Calculated properties

- niobium disilicide (P6<sub>2</sub>22): RPBE (remark: not checked against measurements) Schottky disorder energy per formula unit, well-separated vacancies 6.63 eV, antisite pair formation energy (non-interacting defects) 6.34 eV, niobium vacancy-interstitial pair formation energy, defects far apart 7.88 eV, silicon vacancy-interstitial pair formation energy, defects far apart 5.42 eV